clean monoclinic ZrO₂(1̄11) surface, Si atom (bonded to O and 3 C) of intact adsorbed SiMe3(OMe), θ = 0.75 nm⁻²; r2SCAN+rVV10 (remark: at best metastable, as a reacted form is lower); d_Si-O 1.70 Å; distance from Si to its nearest bonded C neighbour 1.85 Å; longest Si–C bond length 1.86 Å; height along the surface normal, measured from the adsorbate-free slab's topmost heavy atom 2.5 Å
amorphous SiO2 with 2.1 OSiMe3 and 2.1 OH per nm², surface Si atom (bonded to O and 2 C, and to O of the adsorbate; 1.3 Å below the adsorbate-free surface's top heavy atom) beside reacted tBuCOOH (turned into C6H13O2 (with CH3 from the slab, on Si)), coverage 0.69 per nm²; r2SCAN+rVV10 (remark: one small patch, and a learned potential made the glass; the surface is metastable, as it has a lower form; other products may be lower); d_Si-O 1.65 Å; d_Si-C 1.85 Å; silicon–oxygen bond distance to the adsorbate 1.64 Å
amorphous Si₂N₂O surface bearing 1.7 NH₂, 3.4 OH and 3.4 NH nm⁻², surface Si atom (bonded to O and 3 N, and to O of the adsorbate; 2.0 Å below the adsorbate-free surface's top heavy atom) beside intact adsorbed butanal, θ = 0.85 nm⁻²; r2SCAN+rVV10 (remark: one small patch, and a learned potential made the glass; the surface is metastable, as it has a lower form); d_Si-O 1.65 Å; distance from Si to its nearest bonded N neighbour 1.80 Å; longest Si–N bond length 2.09 Å; silicon–oxygen bond distance to the adsorbate 1.70 Å